Computed values

Mo Σ3(112) GB with interstitial O at site 1 / LDA (CP2K, on a learned potential's structure) / specific resistance: 1.090 fΩ m²
Σ3(112) Mo grain boundary co-doped with C at interstitial position 1 and S on the small-volume Mo site (2-fold cell) / r²SCAN (CP2K, on a learned potential's structure) / specific resistance: 1.170 fΩ m²